{"compound": "clean α-Al2O3(0001) slab", "system": "Si atom (in Cl2Si; bonded to 2 Cl, and to 3 O of the surface) of the adsorbed product of the step SiCl3* → SiCl2* + Cl* (earlier: Si2Cl6 dissociates at its bond to SiCl3; SiCl3 = trichlorosilyl), coverage 0.73 per nm²", "method": "r²SCAN ΔSCF on r²SCAN+rVV10 geometries", "remark": "not checked against measurements; the product may have lower forms", "Si 2p3/2 BE shift due to initial-state effects (ref. Si bound to 3 Cl and Si in Si2Cl6 vapour) [eV]": 0.53}
{"compound": "zinc cluster (n = 6) on a monolayer MoSe2 support", "system": "unreacted with the surface", "method": "rev-vdW-DF2", "remark": "the same calculation in r2SCAN+rVV10 missed its lab check; a larger cell may hold a lower, longer shape", "energy of the heaped or upright form relative to the flat-lying form [eV]": 0.24}